Calculated properties

crystal	space group	functional	single-axis share of the spin texture at the conduction band minimum in r²SCAN [%]	overall single-axis fraction of the CBM spin texture (r2SCAN) [%]	valley splitting at the valence band maximum (r2SCAN) [meV]
LiCuIn2Te4	I-4	r²SCAN with spin-orbit coupling	50	50	0.000
In2GeSe	I-42d	r²SCAN with spin-orbit coupling	50	50	0.000
AgTaWO6	R3	r²SCAN with spin-orbit coupling	100	100	29